{"formula": "PbGeF8", "sg": "Cmmm, orthorhombic", "xc": "r²SCAN", "energy to give off F2 [eV per molecule]": 1.46, "mass that the first step gives off as F2 [%]": 8.8}
{"formula": "Mg4TlSb3", "sg": "P4/mmm", "xc": "r²SCAN", "volume [Å³/atom]": 29.8}
{"formula": "yttrium bromide", "sg": "R-3, rhombohedral", "xc": "HSE06+D3", "calculated least direct gap [eV]": 5.16, "density [g/cm³]": 4.13, "energy above competing phases [meV/atom]": 11, "experiment": "density 3.95 g/cm³ (FeCl3 type)"}
{"formula": "YCuAl2", "sg": "R-3m, rhombohedral", "xc": "r²SCAN", "density [g/cm³]": 4.79, "energy above competing phases [meV/atom]": 14, "cohesive energy [eV/atom]": 4.30, "states at Fermi level [per eV per atom]": 0.53}
{"formula": "CsSrBi", "sg": "P4/nmm, tetragonal", "case": "start: r²SCAN", "xc": "G₀W₀@r2SCAN", "least direct gap by G0W0 from r2SCAN [eV]": 1.92, "excess of the least direct gap over the band gap by G0W0 from r2SCAN [eV]": 0.08}
{"formula": "RbLuMg3Se5", "sg": "R3m, rhombohedral", "xc": "r2SCAN+rVV10", "density [g/cm³]": 4.43, "energy above competing phases [meV/atom]": 26, "cohesive energy [eV/atom]": 4.08}
{"formula": "Pd2BrCl3", "sg": "P1", "xc": "r2SCAN+rVV10", "density [g/cm³]": 4.61, "cohesive energy [eV/atom]": 2.98}
{"formula": "Al2SnO5", "sg": "C2/c, monoclinic", "xc": "r²SCAN", "formation energy [eV/atom]": -2.71}
{"formula": "ScCr3S6", "sg": "R-3", "xc": "r2SCAN+rVV10", "net magnetic moment [μB/atom]": 0.00}
{"formula": "Tl2CuNiF6", "sg": "P4/mmm, tetragonal", "xc": "r²SCAN", "remark": "the magnetic order is undecided", "largest atomic moment [μB]": 1.68, "magnetisation [T]": 0.00}
{"formula": "orthorhombic manganese phosphide", "xc": "PBE", "density [g/cm³]": 5.97, "energy above competing phases [meV/atom]": -92, "cohesive energy [eV/atom]": 4.31, "states at Fermi level [per eV per atom]": 0.56, "experiment": "density 5.706 g/cm³ (X-ray)"}
{"formula": "barium thorate", "sg": "Imma, orthorhombic", "xc": "HSE06", "calculated band gap [eV]": 5.12}